| Formula | Case | Method | Remark | ¹⁷O quadrupole coupling C_Q (eQV_zz/h) [MHz] | η (EFG) |
|---|---|---|---|---|---|
| InGaZnO4 in the amorphous state | O atom (bonded to 1 In, 1 Ga and 2 Zn; 2.84 Å from the defect) at an O vacancy (charge +2; the missing O was bonded to 1 In, 1 Ga and 2 Zn; nearest metals Ga at 2.0 Å, Zn at 2.1 Å, Zn at 2.2 Å, In at 2.4 Å and Ga at 3.5 Å) | DFT-r2SCAN | such values missed their lab check; a learned potential made the glass | -2.96 | 0.67 |